Task: estimate the DFT-r2SCAN result for FeNi8 (C2/m).
Answer: average volume per atom 10.7 Å³ per atom

Q: What does Boltzmann equation in r2SCAN+U give for FeF4 (C2/c) (temperature: 300) (remark: without scattering by spins)?
A: The isotropically averaged lattice contribution to the thermal conductivity at 300 K (DFT+U, r2SCAN functional) is 1.47 W m⁻¹ K⁻¹, the lattice thermal conductivity along the least conductive direction at 300 K (BTE, r2SCAN+U) is 0.65 W m⁻¹ K⁻¹ and the lattice thermal conductivity anisotropy κ_max/κ_min at 300 K (r2SCAN+U, BTE) is 3.04.

Q: What does DFT-r2SCAN give for DyCuSi(0001) surface (P63/mmc)?
A: The γ_surf is 1.71 J m-2.

Task: estimate the linear response in r2SCAN result for Sr4CdSi7 (Fmm2).
Answer: electron-phonon coupling strength 0.86